DFT results

1. Al3Fe4 (I4/mmm): r2SCAN magnetization M 0.00 μB/atom
2. IrO5Sc2 (Cc): HSE06 magnetization M 0.00 μB/atom
3. lithiated spinel LiO2Ti: r2SCAN magnetization M 0.00 μB/atom
4. BeHfNiS4 (P3m1): r2SCAN+rVV10 magnetization M 0.02 μB/atom
5. AgLa2Nb (P-1): r2SCAN (remark: the magnetic order is undecided) magnetization M 0.29 μB/atom
6. BNi7 (R-3): r2SCAN magnetization M 0.32 μB/atom
7. BiW (P4/nmm): r2SCAN+rVV10 magnetization M 0.00 μB/atom
8. La6VN (P4/nmm): r2SCAN magnetization M 0.00 μB/atom
9. ZrTi2Cu (Cmcm): r2SCAN (remark: the magnetic order is undecided) magnetization M 0.00 μB/atom
10. Ba3InSb4Y (P21/m): r2SCAN magnetization M 0.00 μB/atom
11. LaO6ReTa (P-4n2): r2SCAN magnetization M 0.00 μB/atom
12. AcLaMnNdO3PTe (R-3m): HSE06 (remark: 4f moments left out) magnetization M 0.00 μB/atom
13. CaFeVO4 (P21/c): r2SCAN+U magnetization M 0.00 μB/atom
14. Mn2WO5 (Immm): r2SCAN+U magnetization M 0.00 μB/atom
15. Co2N5TaZr2 (Cm): r2SCAN+rVV10 magnetization M 0.00 μB/atom
16. Be2C3W2 (P63/mmc): r2SCAN magnetization M 0.00 μB/atom
17. HNZr (P-62m): r2SCAN magnetization M 0.00 μB/atom
18. ordered Mg0.5Hg0.5NiO2 (P-3m1): r2SCAN+U magnetization M 0.00 μB/atom
19. AgAsInO5 (P-1): r2SCAN magnetization M 0.00 μB/atom
20. Mn5Nb2Ti3 (R-3m): r2SCAN (remark: the magnetic order is undecided) magnetization M 0.21 μB/atom
21. anatase iridium oxide: r2SCAN magnetization M 0.06 μB/atom
22. F4FeLi2 (P4/mmm): r2SCAN+U magnetization M 0.00 μB/atom
23. CMn2Zn (R-3m): r2SCAN (remark: the magnetic order is undecided) magnetization M 1.24 μB/atom
24. GaSi2V (C2): r2SCAN (remark: the magnetic order is undecided) magnetization M 0.07 μB/atom